freestanding (001)-oriented ZrO2 thin film 6 cation layers thick, cut from the ferroelectric orthorhombic Pca2_1 phase, polar axis c, 1×2 cell, with 2 × (OH⁻ added on the positive face and H⁺ added on the negative face), doped with 1 Hf for Zr per 53 Å² cell, dopants in the outermost cation layer at the polarization's positive face
functional: PBEsol on r²SCAN+rVV10 geometries
remark: the same calculation in r2SCAN+rVV10 missed its lab check
segregation energy from the film's middle (negative if favorable): 0.013 eV per Hf